Q: What does r2SCAN meta-GGA give for SrY2Al2O7 (I4/mmm)?
A: The shear modulus G is 119.1 GPa and the E-modulus is 295 GPa.

Q: What does r2SCAN meta-GGA give for Co2Pt8As (P4/mmm, tetragonal)?
A: The shear modulus G is 63.7 GPa and the E-modulus is 174 GPa.

Task: estimate the r2SCAN meta-GGA result for GdYCo4B4 (P4/mmm, tetragonal).
Answer: shear modulus G 110.5 GPa and E-modulus 267 GPa

Q: What does r2SCAN meta-GGA give for Ni3Ga4Ge3 (Im-3m, cubic)?
A: The shear modulus G is 12 GPa and the E-modulus is 34 GPa.

Q: What does r2SCAN meta-GGA give for IrCuB (Fdd2, orthorhombic)?
A: The shear modulus G is 72 GPa and the E-modulus is 193 GPa.

Q: What does DFT (PBE) give for Gd2MgCu2 (P4/mbm, tetragonal)?
A: The shear modulus G is 20 GPa and the E-modulus is 53 GPa.

Task: estimate the r2SCAN meta-GGA result for TaO (Pm-3m, cubic).
Answer: shear modulus G 180 GPa and E-modulus 445 GPa

Q: What does r2SCAN+U give for Cs4Fe3I5O24 (P2, monoclinic)?
A: The shear modulus G is 57 GPa and the E-modulus is 142 GPa.